- isolated Co adatom on Co(0001) with 0.25 ML of Ru substituted into the surface layer: transition-state theory on r2SCAN+rVV10 with RPBE's prefactor (remark: not checked against measurements; the added element's arrangement is assumed) adatom hop rate per path along the easy diffusion direction at 25 °C 2.4e+06 s⁻¹, adatom hop rate per path along the easy diffusion direction at 100 °C 3.9e+07 s⁻¹, adatom hop rate per path along the easy diffusion direction at 250 °C 9.6e+08 s⁻¹, adatom hop rate per path along the easy diffusion direction at 400 °C 5.7e+09 s⁻¹
- single Mo adatom on the Mo/Cu(100) surface alloy with 25% Mo in the top layer: transition-state theory on PBEsol (remark: not checked against measurements; a lower route may have been missed; the added element's arrangement is assumed) adatom hop rate per path along the easy diffusion direction at 25 °C 1.9e-05 s⁻¹, adatom hop rate per path along the easy diffusion direction at 100 °C 0.063 s⁻¹, adatom hop rate per path along the easy diffusion direction at 250 °C 650 s⁻¹, adatom hop rate per path along the easy diffusion direction at 400 °C 110000 s⁻¹
- single Co adatom on Ta(110) covered by one pseudomorphic Nb layer: transition-state theory on r2SCAN+rVV10 (remark: not checked against measurements; functionals disagree on its spin; the added element's arrangement is assumed) adatom hop rate per path along the easy diffusion direction at 25 °C 3.7e+06 s⁻¹, adatom hop rate per path along the easy diffusion direction at 100 °C 5.1e+07 s⁻¹, adatom hop rate per path along the easy diffusion direction at 250 °C 1e+09 s⁻¹, adatom hop rate per path along the easy diffusion direction at 400 °C 5.4e+09 s⁻¹
- adsorbed Mg monomer on graphene: transition-state theory on PBEsol (remark: the same calculation in r2SCAN+rVV10 missed its lab check on barriers; the prefactor is assumed, and may be tenfold off; only a scale, as the barrier is under 3 kT) adatom hop rate per path along the easy diffusion direction at 25 °C 5.1e+12 s⁻¹, adatom hop rate per path along the easy diffusion direction at 100 °C 6.7e+12 s⁻¹, adatom hop rate per path along the easy diffusion direction at 250 °C 9.8e+12 s⁻¹, adatom hop rate per path along the easy diffusion direction at 400 °C 1.3e+13 s⁻¹
- Cu monomer on W(110) with a quarter of the first-layer atoms replaced by Cr: transition-state theory on RPBE with PBEsol's prefactor (remark: not checked against measurements; the slab's magnetism may be an artefact; the added element's arrangement is assumed) adatom hop rate per path along the easy diffusion direction at 25 °C 7.1e+06 s⁻¹, adatom hop rate per path along the easy diffusion direction at 100 °C 8.6e+07 s⁻¹, adatom hop rate per path along the easy diffusion direction at 250 °C 1.5e+09 s⁻¹, adatom hop rate per path along the easy diffusion direction at 400 °C 7e+09 s⁻¹
- one Ir atom adsorbed on the Mo(110) slab with an applied equibiaxial tensile strain of 1.5%: transition-state theory on RPBE with r2SCAN+rVV10's prefactor (remark: not checked against measurements) adatom hop rate per path along the easy diffusion direction at 25 °C 1.2 s⁻¹, adatom hop rate per path along the easy diffusion direction at 100 °C 310 s⁻¹, adatom hop rate per path along the easy diffusion direction at 250 °C 170000 s⁻¹, adatom hop rate per path along the easy diffusion direction at 400 °C 5.6e+06 s⁻¹
- P/InP(110) (single adatom, bare surface): transition-state theory on HSE06//r2SCAN+rVV10 with r2SCAN+rVV10's prefactor (remark: the same calculation in r2SCAN+rVV10 missed its lab check on barriers) adatom hop rate per path along the easy diffusion direction at 25 °C 2.9 s⁻¹, adatom hop rate per path along the easy diffusion direction at 100 °C 930 s⁻¹, adatom hop rate per path along the easy diffusion direction at 250 °C 670000 s⁻¹, adatom hop rate per path along the easy diffusion direction at 400 °C 2.6e+07 s⁻¹
- single Mo adatom on Ru(0001) covered by one pseudomorphic Ir layer: transition-state theory on r2SCAN+rVV10 (remark: not checked against measurements; the added element's arrangement is assumed) adatom hop rate per path along the easy diffusion direction at 25 °C 180 s⁻¹, adatom hop rate per path along the easy diffusion direction at 100 °C 21000 s⁻¹, adatom hop rate per path along the easy diffusion direction at 250 °C 5e+06 s⁻¹, adatom hop rate per path along the easy diffusion direction at 400 °C 1e+08 s⁻¹
- lone Mn ad-atom on Ag(111): transition-state theory on r2SCAN+rVV10 (remark: this method missed its lab check on barriers; only a scale, as the barrier is under 3 kT) adatom hop rate per path along the easy diffusion direction at 25 °C 2.4e+11 s⁻¹, adatom hop rate per path along the easy diffusion direction at 100 °C 3.6e+11 s⁻¹, adatom hop rate per path along the easy diffusion direction at 250 °C 5.4e+11 s⁻¹, adatom hop rate per path along the easy diffusion direction at 400 °C 6.9e+11 s⁻¹
- single Cr adatom on a clean TiN(111) slab terminated by Ti: transition-state theory on r2SCAN+rVV10 with rev-vdW-DF2's prefactor (remark: this method missed its lab check on barriers; the program warned about an electronic state; the slab's magnetism may be an artefact) adatom hop rate per path along the easy diffusion direction at 25 °C 3.9e+10 s⁻¹, adatom hop rate per path along the easy diffusion direction at 100 °C 8.7e+10 s⁻¹
- a single Rh adatom on Rh(111): transition-state theory on PBEsol (remark: the same calculation in r2SCAN+rVV10 missed its lab check on barriers; functionals disagree on its spin; only a scale, as the barrier is under 3 kT) adatom hop rate per path along the easy diffusion direction at 400 °C 1.8e+11 s⁻¹
- isolated Ir adatom on Ir(111) with 0.25 ML of Sn substituted into the surface layer: transition-state theory on r2SCAN+rVV10 (remark: not checked against measurements; the added element's arrangement is assumed) adatom hop rate per path along the easy diffusion direction at 25 °C 370 s⁻¹, adatom hop rate per path along the easy diffusion direction at 100 °C 29000 s⁻¹, adatom hop rate per path along the easy diffusion direction at 250 °C 4.2e+06 s⁻¹, adatom hop rate per path along the easy diffusion direction at 400 °C 6.6e+07 s⁻¹